DFT results

Within r²SCAN, AgCNS (Cm) is found to have a Γ-point frequency of the computational cell's topmost phonon branch of 2204 1/cm. Within r2SCAN+D3(BJ)-ATM, cubic spinel zinc orthogermanate (Fd3̄m) is found to have a Γ-point frequency of the computational cell's topmost phonon branch of 758.7 1/cm. Within GGA-PBEsol, KLuS2 (P-3m1) is found to have a Γ-point frequency of the computational cell's topmost phonon branch of 280.8 1/cm. Within SevenNet-l3i5 (machine-learned potential), WPt₂Co (Cmmm) is found to have a Γ-point frequency of the computational cell's topmost phonon branch of 183.5 1/cm. KSeBiS (Cm) was studied in PBE0, where its Γ-point frequency of the computational cell's topmost phonon branch equals 350.1 1/cm. GeBr2 (P-3m1) was studied in r2SCAN+rVV10, where its Γ-point frequency of the computational cell's topmost phonon branch equals 196.8 1/cm. rock-salt CaTe (Fm-3m) was studied in GGA-PBEsol, where its Γ-point frequency of the computational cell's topmost phonon branch equals 172.3 1/cm. Within MACE-MPA-0 (machine-learned potential), wurtzite zinc monoxide (P6₃mc) is found to have a Γ-point frequency of the computational cell's topmost phonon branch of 506.8 1/cm. Within GGA-PBEsol, ordered SnS₀.₅Se₀.₅ (Cm) is found to have a Γ-point frequency of the computational cell's topmost phonon branch of 181.3 1/cm. ZnGaAlSO₃ (P1) was studied in HSE, where its Γ-point frequency of the computational cell's topmost phonon branch equals 741.9 1/cm and its mixing energy relative to ZnGaAlS₄ and ZnGaAlO₄ in the I4̄ structure equals 26.19 meV/atom. ordered Mg₀.₇₅Cd₁.₂₅C (P4̄3m) was studied in HISS, where its Γ-point frequency of the computational cell's topmost phonon branch equals 513.6 1/cm. Within GGA-PBEsol, LiFeZr2O6 (R3) is found to have a Γ-point frequency of the computational cell's topmost phonon branch of 679.8 1/cm and a maximum atom-resolved spin moment of 3.881 Bohr magnetons. Within r²SCAN, Ag₂Al₂SeS₃ (C2) is found to have a Γ-point frequency of the computational cell's topmost phonon branch of 437.5 1/cm. Within r2SCAN+D3(BJ), magnesium metastannate (Cmcm) is found to have a Γ-point frequency of the computational cell's topmost phonon branch of 692.6 1/cm. zinc-blende aluminium nitride was studied in r²SCAN, where its Γ-point frequency of the computational cell's topmost phonon branch equals 742.5 1/cm. Within r²SCAN, ZnGePSb (Cm) is found to have a Γ-point frequency of the computational cell's topmost phonon branch of 367.0 1/cm. Within GGA-PBEsol, Rb₂TaF₄ (Fmmm) (remark: doubtful: the cells may differ in a second way, such as a distortion that only some of them made, so their differences needn't come from the stated change) is found to have a Γ-point frequency of the computational cell's topmost phonon branch of 449.2 1/cm. CdZn2SeTe2 (Imm2) was studied in GGA-PBEsol, where its Γ-point frequency of the computational cell's topmost phonon branch equals 196.7 1/cm. RbK₂ScCl₆ (R3̄) was studied in HSE, where its Γ-point frequency of the computational cell's topmost phonon branch equals 278.7 1/cm and its mixing energy relative to K₃ScCl₆ and Rb₃ScCl₆ in the R3̄ structure equals 5.533 meV/atom. KRbMg₂Bi₂ (P4mm) was studied in HSE, where its Γ-point frequency of the computational cell's topmost phonon branch equals 250.3 1/cm and its mixing energy relative to RbMgBi and KMgBi in the P4/nmm structure equals 2.052 meV/atom. Within HSE, K2InBiI5Br (P1) is found to have a Γ-point frequency of the computational cell's topmost phonon branch of 118.1 1/cm and a mixing energy relative to K₂InBiBr₆ and K₂InBiI₆ in the R3 structure of 1.599 meV/atom. Within MACE-MPA-0+D3(BJ) (machine-learned potential), Hg₂Te₂SeS₃ (Cm) (remark: doubtful: it relaxed to a cell whose proportions differ from the given one's by over 8%) is found to have a Γ-point frequency of the computational cell's topmost phonon branch of 311.4 1/cm. Within r²SCAN, Cd₂SnSeS₃ (Cm) is found to have a Γ-point frequency of the computational cell's topmost phonon branch of 343.1 1/cm and a mixing energy relative to Cd₂SnSe₄ and Cd₂SnS₄ in the I4̄2m structure of 1.368 meV/atom. Within optPBE-vdW, ZnAt₂ (C2/c) is found to have a Γ-point frequency of the computational cell's topmost phonon branch of 173.0 1/cm.